DFT results

## Ga5La4Y in P4/mmm
DFT-r2SCAN results
Vzz(Y): 2.99 ×10²¹ V/m²
electric field gradient asymmetry η at the yttrium nucleus: 0.00